{"compound": "Ba₂PdS₂F₂", "space_group": "Cmcm", "method": "G0W0 from r2SCAN (with r2SCAN's spin-orbit coupling added)", "computed least direct gap by G0W0 with spin-orbit coupling [eV]": 1.99, "computed excess of the least direct gap over the band gap by G0W0 with spin-orbit coupling [eV]": 0.08}
{"compound": "La₈Ti₇IrNb₇WO₄₈", "space_group": "P1", "method": "r2SCANh", "energy of formation [eV/atom]": -3.29}
{"compound": "ordered W₀.₅Mo₀.₅Se₂", "space_group": "Cmc2₁", "method": "r2SCAN meta-GGA", "volume [Å³/atom]": 24.0}
{"compound": "Sm₄Cd₂PdPtO₁₂", "space_group": "P1̄", "method": "HSE06 hybrid DFT", "remark": "4f levels left out", "computed least direct gap [eV]": 2.62, "computed band gap with spin-orbit coupling [eV]": 2.52}
{"compound": "RuZn", "space_group": "P4/nmm", "method": "DFT-LDA", "volume [Å³/atom]": 13.0}
{"compound": "Gd2Th2UO10", "space_group": "R-3m", "system": "element: O", "method": "r2SCAN meta-GGA", "energy of a vacancy of O in a face [eV]": 3.53}
{"compound": "LiSr4Tl12", "space_group": "Im-3m", "method": "r2SCAN meta-GGA", "net moment [μB/atom]": 0.00}
{"compound": "Ag₃HgRu₄O₁₂", "space_group": "C2/m", "method": "r2SCAN meta-GGA", "largest atomic moment [μB]": 1.25, "magnetisation [T]": 0.00, "size of the spin polarisation at Fermi level [%]": 0.00, "lead of parallel spins over the best other order [meV per magnetic atom]": -77}
{"compound": "As2P2S7", "space_group": "P21/c", "system": "(10-2) surface", "method": "r2SCAN+rVV10", "surface energy [J/m2]": 0.19}
{"compound": "CsSc₄GeO₂Te₂", "space_group": "P4/mmm", "method": "r2SCAN meta-GGA", "volume [Å³/atom]": 23.5}
{"compound": "Fe₂Pd₂Pt", "space_group": "P4/m", "method": "r2SCAN meta-GGA", "density [g/cm³]": 12.24, "energy above competing phases [meV/atom]": 36, "cohesive energy [eV/atom]": 4.83, "states at Fermi level [per eV per atom]": 0.66}
{"compound": "(010) ordered Mg₀.₅Hg₀.₅Se surface", "space_group": "Pmn2₁", "method": "r2SCAN+rVV10", "ionization energy [eV]": 6.02}
{"compound": "(101) Lu₂Cu₂O₅ surface", "space_group": "Pna2₁", "method": "r2SCAN+U+rVV10", "remark": "may be polar", "surface energy [J/m2]": 1.58}
{"compound": "Zr₅CTe₃", "space_group": "Cmmm", "method": "GGA-PBEsol", "net moment [μB/atom]": 0.00}
{"compound": "Lu3NbO7", "space_group": "C2221", "method": "r2SCAN meta-GGA", "shear modulus [GPa]": 86, "Young's modulus [GPa]": 218}
{"compound": "LiBeB5As", "space_group": "Cmce", "method": "r2SCAN+rVV10", "shear modulus [GPa]": 116, "Young's modulus [GPa]": 272}